1. ordered SrPd2Ga1.5Al0.5 (#115): r2SCAN meta-GGA superconducting T_c for a Coulomb pseudopotential of 0.10 1.6 K, superconducting T_c for a Coulomb pseudopotential of 0.16 0.62 K
2. CaMg2Au (Cmcm): r2SCAN meta-GGA superconducting T_c for a Coulomb pseudopotential of 0.10 0.00 K, superconducting T_c for a Coulomb pseudopotential of 0.16 0.00 K
3. ordered TiSb0.5P0.5 (#194): PBEsol + spin-orbit coupling superconducting T_c for a Coulomb pseudopotential of 0.10 0.00 K, superconducting T_c for a Coulomb pseudopotential of 0.16 0.00 K
4. LaBiS (#129): r2SCAN meta-GGA superconducting T_c for a Coulomb pseudopotential of 0.10 0.00 K, superconducting T_c for a Coulomb pseudopotential of 0.16 0.00 K
5. La2Pd6Zn (P-3m1): r2SCAN meta-GGA superconducting T_c for a Coulomb pseudopotential of 0.10 0.00 K, superconducting T_c for a Coulomb pseudopotential of 0.16 0.00 K
6. LaNiP (P63/mmc): r2SCAN meta-GGA superconducting T_c for a Coulomb pseudopotential of 0.10 0.17 K, superconducting T_c for a Coulomb pseudopotential of 0.16 0.00 K
7. ScHfB4 (#191): PBEsol + spin-orbit coupling superconducting T_c for a Coulomb pseudopotential of 0.10 0.00 K, superconducting T_c for a Coulomb pseudopotential of 0.16 0.00 K
8. YMg2ZrAu4 (#123): PBEsol + spin-orbit coupling superconducting T_c for a Coulomb pseudopotential of 0.10 2.7 K, superconducting T_c for a Coulomb pseudopotential of 0.16 1.6 K
9. PdAl2 (Fm-3m): r2SCAN meta-GGA superconducting T_c for a Coulomb pseudopotential of 0.10 0.90 K, superconducting T_c for a Coulomb pseudopotential of 0.16 0.14 K
10. YNiGa4 (#63): r2SCAN meta-GGA superconducting T_c for a Coulomb pseudopotential of 0.10 1.1 K, superconducting T_c for a Coulomb pseudopotential of 0.16 0.25 K
11. rock-salt lanthanum monotelluride: PBEsol + spin-orbit coupling superconducting T_c for a Coulomb pseudopotential of 0.10 0.38 K, superconducting T_c for a Coulomb pseudopotential of 0.16 0.00 K
12. Sr3Al2Si2 (#71): r2SCAN meta-GGA superconducting T_c for a Coulomb pseudopotential of 0.10 0.00 K, superconducting T_c for a Coulomb pseudopotential of 0.16 0.00 K
13. Fe3Al2Si4 (#63): r2SCAN meta-GGA superconducting T_c for a Coulomb pseudopotential of 0.10 0.00 K, superconducting T_c for a Coulomb pseudopotential of 0.16 0.00 K
14. Ni3Sn4 (#12): PBEsol + spin-orbit coupling superconducting T_c for a Coulomb pseudopotential of 0.10 0.00 K, superconducting T_c for a Coulomb pseudopotential of 0.16 0.00 K
15. LaNi2Al5 (#71): r2SCAN meta-GGA superconducting T_c for a Coulomb pseudopotential of 0.10 0.00 K, superconducting T_c for a Coulomb pseudopotential of 0.16 0.00 K
16. ordered W0.75Mo0.25 (#71): r2SCAN meta-GGA superconducting T_c for a Coulomb pseudopotential of 0.10 0.00 K, superconducting T_c for a Coulomb pseudopotential of 0.16 0.00 K